[DFT (r2SCAN)] GaInMg4As2N8 [Pm], same cell size and shape as Mg4InGaSb2N8: static dielectric constant = 10.7
[DFT (PBEsol)] InNaK2I4 [P2/m], ε = +1.5% along [010], all other strain components zero: static dielectric constant = 9.3
[DFT (PBEsol)] CuInGa4S8 [P-42m] (remark: doubtful): static dielectric constant = 10.8
[DFT (r2SCAN)] ordered Al0.5In0.5O [I4mm], ε = +2% along [110], all other strain components zero: static dielectric constant = 9.6
[DFT (PBEsol)] GaAl2N3 [Imm2]: static dielectric constant = 9.1
[DFT (r2SCAN)] GaIn3TeS3 [Pm], under biaxial strain of +1.5% in the (001) plane, other dimensions fixed: static dielectric constant = 15.3
[DFT (r2SCAN)] Zr3Cd2O8 [C2/m], -1.6% [001] uniaxial strain: static dielectric constant = 18.0
[DFT (r2SCAN)] ThHfCl8 [I-4m2], biaxially strained by +1.5% in the (110) plane: static dielectric constant = 16.1